{"compound": "layered hexagonal (held flat) GaN with Gd on 8.33% of the cation sites", "system": "clamped to the wurtzite phase's (0001) plane at +1% biaxial strain, one quasi-random Ga44Gd4N48 cell", "method": "HSE06 on r2SCAN+rVV10 geometries", "remark": "not checked against measurements; 4f levels left out", "highest filled level relative to the wurtzite film's (aligned at the anions) [eV]": 0.35, "lowest empty level relative to the wurtzite film's (aligned at the anions) [eV]": 0.20}
{"compound": "Sc-substituted GaN in the layered hexagonal phase, kept flat, with Sc at 50% cation-site occupancy", "system": "epitaxially strained to the (0001) plane of the wurtzite phase at -1% biaxial strain, single Ga24Sc24N48 SQS", "method": "HSE06 on r2SCAN+rVV10 geometries", "remark": "not checked against measurements", "highest filled level relative to the wurtzite film's (aligned at the anions) [eV]": 0.97, "lowest empty level relative to the wurtzite film's (aligned at the anions) [eV]": -0.45}
{"compound": "layered hexagonal (held flat) Al0.67Sc0.33N with La on 16.7% of the cation sites", "system": "clamped to the wurtzite phase's (0001) plane at +3% biaxial strain, one quasi-random Al24Sc16La8N48 cell", "method": "HSE06 on r2SCAN+rVV10 geometries", "remark": "not checked against measurements", "highest filled level relative to the wurtzite film's (aligned at the anions) [eV]": 0.60, "lowest empty level relative to the wurtzite film's (aligned at the anions) [eV]": -0.47}
{"compound": "Sc-substituted AlN in the layered hexagonal phase, kept flat, with Sc at 16.7% cation-site occupancy", "system": "epitaxially strained to the (0001) plane of the wurtzite phase at -3% biaxial strain, single Al40Sc8N48 SQS", "method": "HSE06 on r2SCAN+rVV10 geometries", "remark": "not checked against measurements", "highest filled level relative to the wurtzite film's (aligned at the anions) [eV]": 1.63, "lowest empty level relative to the wurtzite film's (aligned at the anions) [eV]": -0.38}